Simulation summary

## cubic Rh3B7O13Br (space group F-43c)
r²SCAN results
G: 117 GPa
E-modulus: 290 GPa

## tetragonal Mn2CuGa (space group P4/mmm)
r²SCAN results
G: 51 GPa
E-modulus: 129 GPa

## Nb3Mn (space group Pm-3n)
r²SCAN results
G: 84 GPa
E-modulus: 214 GPa

## rhombohedral VN (space group R-3m)
r²SCAN results
G: 258.6 GPa
E-modulus: 619 GPa
experimental value: VN (Fm-3m): shear modulus 159 GPa (isotropic average); VN (cubic, Fm-3m): Young's modulus 380 GPa (298 K)

## orthorhombic CuMoO4 (space group Pnma)
r²SCAN+U+rVV10 results
G: 21 GPa
E-modulus: 56 GPa

## In2Te3 (space group Cc)
r²SCAN+rVV10 results
G: 14 GPa
E-modulus: 34 GPa

## cubic BaLaTiNbO6 (space group P-43m)
r²SCAN results
G: 85 GPa
E-modulus: 220 GPa

## tetragonal Ir2FeAl (space group P4/mmm)
r²SCAN results
G: 119 GPa
E-modulus: 309 GPa

## tetragonal Mn2ZnGaGe2 (space group P4mm)
r²SCAN results
G: 52 GPa
E-modulus: 125 GPa

## tetragonal RbAgFeF6 (space group P-42_1m)
r²SCAN+U results
G: 22 GPa
E-modulus: 57 GPa

## trigonal Al2MoO6 (space group P-31m)
r²SCAN results
G: 178 GPa
E-modulus: 436 GPa

## Li3Mn(CO3)2(O2) (space group P-1)
r²SCAN+U results
G: 26 GPa
E-modulus: 67 GPa

## Cs2Se2O7 (space group P1)
r²SCAN results
G: 7 GPa
E-modulus: 18 GPa

## tetragonal ThMn2AlGe (space group I4mm)
r²SCAN results
G: 57 GPa
E-modulus: 141 GPa

## CaHg3As6O18Br2 (space group P1)
r²SCAN results
G: 24 GPa
E-modulus: 60 GPa

## hexagonal Mo3C2H (space group P-62m)
r²SCAN results
G: 58 GPa
E-modulus: 161 GPa